With hybrid DFT (HSE06), we obtain for Br on As's site in luzonite Ga3AlAs4 (P-43m) (an ordered alloy, with the pure elements as reservoirs) (remark: not checked against measurements) a defect formation energy at mid-gap of 1.25 eV, a stable charge state q at midgap EF of 2 e, a defect formation energy at the valence band maximum (q = +2) of -0.43 eV and a defect formation energy at the valence band maximum (q = 0) of 2.48 eV.
With r²SCAN with HSE06 band edges, we obtain for interstitial Si in hexagonal La2O3 (P-3m1) (in the growth that favours it most, with chemical potentials relative to the elements of -0.27 eV for Si) (remark: a lower state may be missing; an unsure finite-size correction; not checked against measurements) a defect formation energy at mid-gap of 0.09 eV.
Calculations on Ba_Al in ordered AlSb0.5As0.5 (P-4m2, #115) (chemically ordered alloy, elemental reservoirs (Δμi = 0 for all species)) with hybrid DFT (HSE06) (remark: not checked against measurements) yield a defect formation energy at mid-gap of 1.31 eV, a stable charge state q at midgap EF of -1 e, a defect formation energy at the valence band maximum (q = +1) of 1.31 eV, a defect formation energy at the valence band maximum (q = 0) of 1.41 eV and a defect formation energy at the valence band maximum (q = -1) of 1.98 eV.
With hybrid DFT (HSE06), we obtain for Ir on Al's site in InAl3P4 (P-43m) (an ordered alloy, with the pure elements as reservoirs) (remark: a hybrid suits this metal reservoir poorly; not checked against measurements) a defect formation energy at mid-gap of 2.48 eV, a stable charge state q at midgap EF of 0.00 e, a defect formation energy at the valence band maximum (q = +2) of 1.42 eV, a defect formation energy at the valence band maximum (q = +1) of 1.66 eV, a defect formation energy at the valence band maximum (q = 0) of 2.48 eV and a defect formation energy at the valence band maximum (q = -1) of 4.08 eV.
With rev-vdW-DF2 with HSE06 band edges, we obtain for Sn_P in ordered In0.5Al0.5P (P-4m2, #115) (μi = μi(pure element) for every species) (remark: not checked against measurements) a defect formation energy at mid-gap of 2.23 eV and a stable charge state q at midgap EF of -1 e.
With rev-vdW-DF2 with HSE06 band edges, we obtain for Bi_Se in cristobalite-like GeSe2 (I-42d, #122) (μi = μi(pure element) for every species) (remark: not converged with the cell's size; not checked against measurements) a defect formation energy at mid-gap of 0.95 eV and a stable charge state q at midgap EF of 1 e.
With hybrid DFT (HSE06), we obtain for Y_Mg in ordered Mg0.5Zn0.5Se (P-4m2, #115) (chemically ordered alloy, elemental reservoirs (Δμi = 0 for all species)) (remark: a hybrid suits this metal reservoir poorly; not checked against measurements) a defect formation energy at mid-gap of -0.96 eV, a stable charge state q at midgap EF of 1 e and a defect formation energy at the valence band maximum (q = +1) of -2.43 eV.
Calculations on Ge_S in galena (PbS) (Fm-3m, #225) (μi = μi(pure element) for every species) with rev-vdW-DF2 with HSE06 band edges (remark: a lower state may be missing; not checked against measurements) yield a defect formation energy at mid-gap of 2.58 eV and a stable charge state q at midgap EF of -2 e.
With r²SCAN with HSE06 band edges, we obtain for interstitial Au in alpha-quartz GeO2 (P3121) (with the pure elements as reservoirs) (remark: a lower state may be missing; not checked against measurements) a defect formation energy at mid-gap of 2.06 eV and a stable charge state q at midgap EF of 1 e.
Calculations on S_Sb in ordered AlSb0.125As0.875 (F-43m, #216) (chemically ordered alloy, elemental reservoirs (Δμi = 0 for all species)) with hybrid DFT (HSE06) (remark: not checked against measurements) yield a defect formation energy at mid-gap of -1.60 eV, a stable charge state q at midgap EF of 1 e and a defect formation energy at the valence band maximum (q = +1) of -2.43 eV.
Calculations on Ni_i in zircon-type ZrSiO4 (μi = μi(pure element) for every species) with hybrid DFT (HSE06) (remark: a lower state may be missing; a hybrid suits this metal reservoir poorly; not checked against measurements) yield a defect formation energy at mid-gap of 2.02 eV, a stable charge state q at midgap EF of 2 e, a defect formation energy at the valence band maximum (q = +3) of -4.75 eV, a defect formation energy at the valence band maximum (q = +2) of -4.44 eV, a defect formation energy at the valence band maximum (q = +1) of -1.02 eV and a defect formation energy at the valence band maximum (q = 0) of 4.04 eV.
With hybrid DFT (HSE06), we obtain for H_P in ordered Ga0.75Al0.25P (P-43m, #215) (chemically ordered alloy, elemental reservoirs (Δμi = 0 for all species)) (remark: not checked against measurements) a defect formation energy at mid-gap of 3.56 eV, a stable charge state q at midgap EF of 0.00 e, a defect formation energy at the valence band maximum (q = +2) of 1.75 eV, a defect formation energy at the valence band maximum (q = 0) of 3.56 eV, a defect formation energy at the valence band maximum (q = -1) of 5.30 eV and a defect formation energy at the valence band maximum (q = -2) of 7.10 eV.
With r²SCAN+rVV10 with HSE06 band edges, we obtain for Mo_i in ordered GeSe0.75S0.25 (P-1, #2) (chemically ordered alloy, elemental reservoirs (Δμi = 0 for all species)) (remark: a lower state may be missing; not checked against measurements) a defect formation energy at mid-gap of 2.31 eV and a stable charge state q at midgap EF of 0.00 e.
Calculations on C on Te's site in BiSbTe3 (P2/m) (an ordered alloy, on the 1a site with 4 Sb + 2 Bi neighbours at a mean 3.21 Å, with the pure elements as reservoirs) with r²SCAN+rVV10 with HSE06 band edges (remark: an unsure finite-size correction; not checked against measurements) yield a defect formation energy at mid-gap of 4.42 eV and a stable charge state q at midgap EF of -2 e.
With hybrid DFT (HSE06), we obtain for Bi_Pb in clausthalite (PbSe) (μi = μi(pure element) for every species) (remark: not checked against measurements) a defect formation energy at mid-gap of 0.55 eV, a stable charge state q at midgap EF of 1 e and a defect formation energy at the valence band maximum (q = +1) of 0.19 eV.
Calculations on Bi_Si in zircon-type HfSiO4 (μi = μi(pure element) for every species) with hybrid DFT (HSE06) (remark: not checked against measurements) yield a defect formation energy at mid-gap of 9.65 eV, a stable charge state q at midgap EF of -1 e, a defect formation energy at the valence band maximum (q = +1) of 7.55 eV, a defect formation energy at the valence band maximum (q = 0) of 10.20 eV, a defect formation energy at the valence band maximum (q = -1) of 13.27 eV and a defect formation energy at the valence band maximum (q = -3) of 26.08 eV.
Calculations on N_Te in ordered Mg0.75Cd0.25Te (P-43m, #215) (chemically ordered alloy, elemental reservoirs (Δμi = 0 for all species)) with r²SCAN+rVV10 with HSE06 band edges (remark: not checked against measurements) yield a defect formation energy at mid-gap of 1.96 eV and a stable charge state q at midgap EF of -1 e.
With r²SCAN with HSE06 band edges, we obtain for Ir_Ce in fluorite CeO2 (μi = μi(pure element) for every species) (remark: not checked against measurements) a defect formation energy at mid-gap of 10.90 eV and a stable charge state q at midgap EF of 1 e.
Calculations on N_i in ordered ZnSe0.25S0.75 (P-43m, #215) (chemically ordered alloy, elemental reservoirs (Δμi = 0 for all species)) with hybrid DFT (HSE06) (remark: a lower state may be missing; not checked against measurements) yield a defect formation energy at mid-gap of 3.66 eV, a stable charge state q at midgap EF of 0.00 e, a defect formation energy at the valence band maximum (q = +1) of 2.71 eV, a defect formation energy at the valence band maximum (q = 0) of 3.66 eV and a defect formation energy at the valence band maximum (q = -1) of 5.74 eV.
Calculations on B_Te in Bi3SbTe6 (R-3m, #166) (ordered alloy, Wyckoff position 3a, coordinated by 6 Bi at an average distance of 3.26 Å, chemical potentials referenced to the elemental phases) with r²SCAN+rVV10 with HSE06 band edges (remark: not checked against measurements) yield a defect formation energy at mid-gap of 4.14 eV and a stable charge state q at midgap EF of -3 e.
Calculations on interstitial Mn in α-SnO (P4/nmm) (with the pure elements as reservoirs) with rev-vdW-DF2 with HSE06 band edges (remark: an unsure finite-size correction; a lower state may be missing; not checked against measurements) yield a defect formation energy at mid-gap of 2.07 eV and a stable charge state q at midgap EF of 1 e.
Calculations on Li_Ba in rhombohedral BaTiO3 (R3m, #160) (μi = μi(pure element) for every species) with hybrid DFT (HSE06) (remark: not checked against measurements) yield a defect formation energy at mid-gap of 3.67 eV, a stable charge state q at midgap EF of -1 e, a defect formation energy at the valence band maximum (q = +3) of 2.20 eV, a defect formation energy at the valence band maximum (q = +1) of 3.92 eV and a defect formation energy at the valence band maximum (q = -1) of 5.75 eV.
With hybrid DFT (HSE06), we obtain for vanadium incorporated on the B sublattice in zinc-blende BP (F-43m, #216) (μi = μi(pure element) for every species) (remark: a hybrid suits this metal reservoir poorly; not checked against measurements) a defect formation energy at mid-gap of 2.91 eV, a stable charge state q at midgap EF of 0.00 e and a defect formation energy at the valence band maximum (q = 0) of 2.91 eV.
Calculations on K_Al in Al7BN8 (Cm, #8) (chemically ordered alloy, 4b position with a first shell of 4 N at a mean radius of 1.90 Å, each μ fixed at its elemental-phase value) with rev-vdW-DF2 with HSE06 band edges (remark: a lower state may be missing; not converged with the cell's size; not checked against measurements) yield a defect formation energy at mid-gap of 7.04 eV and a stable charge state q at midgap EF of -2 e.
With rev-vdW-DF2 with HSE06 band edges, we obtain for O_i in ordered Ga0.25Al0.75P (P-43m, #215) (chemically ordered alloy, elemental reservoirs (Δμi = 0 for all species)) (remark: a lower state may be missing; not checked against measurements) a defect formation energy at mid-gap of -1.72 eV and a stable charge state q at midgap EF of 0.00 e.
Calculations on Pd on W's site in WO3 (P21/c) (with the pure elements as reservoirs) with hybrid DFT (HSE06) (remark: a hybrid suits this metal reservoir poorly; not checked against measurements) yield a defect formation energy at mid-gap of 10.34 eV, a stable charge state q at midgap EF of -2 e, a defect formation energy at the valence band maximum (q = +1) of 9.27 eV, a defect formation energy at the valence band maximum (q = -2) of 13.50 eV and a defect formation energy at the valence band maximum (q = -3) of 15.77 eV.
With hybrid DFT (HSE06), we obtain for Pb_In in wurtzite InN (P63mc, #186) (μi = μi(pure element) for every species) (remark: an unsure finite-size correction; not checked against measurements) a defect formation energy at mid-gap of 0.72 eV, a stable charge state q at midgap EF of 1 e and a defect formation energy at the valence band maximum (q = +1) of 0.38 eV.
Calculations on Cu_i in ordered Ga0.5Al0.5Sb (P-4m2, #115) (chemically ordered alloy, elemental reservoirs (Δμi = 0 for all species)) with r²SCAN+rVV10 with HSE06 band edges (remark: a lower state may be missing; not checked against measurements) yield a defect formation energy at mid-gap of 1.31 eV and a stable charge state q at midgap EF of 1 e.
With hybrid DFT (HSE06), we obtain for S_Se in antimonselite (Sb2Se3) (Wyckoff position 4c, 3-fold coordinated by Sb, mean distance 2.76 Å, elemental reservoirs) (remark: not checked against measurements) a defect formation energy at mid-gap of 0.02 eV, a stable charge state q at midgap EF of 0.00 e, a defect formation energy at the valence band maximum (q = +2) of -0.16 eV and a defect formation energy at the valence band maximum (q = 0) of 0.02 eV.
With rev-vdW-DF2 with HSE06 band edges, we obtain for Re_Cu in cuprite (Cu2O) (μi = μi(pure element) for every species) (remark: not checked against measurements) a defect formation energy at mid-gap of 3.55 eV and a stable charge state q at midgap EF of 1 e.
Calculations on vanadium incorporated on the Te sublattice in α-TeO2 (μi = μi(pure element) for every species) with r²SCAN with HSE06 band edges (remark: not checked against measurements) yield a defect formation energy at mid-gap of -3.77 eV and a stable charge state q at midgap EF of 1 e.
With r²SCAN+rVV10 with HSE06 band edges, we obtain for Ba_Bi in rhombohedral Bi2Te3 (μi = μi(pure element) for every species) (remark: not checked against measurements) a defect formation energy at mid-gap of -2.75 eV and a stable charge state q at midgap EF of -1 e.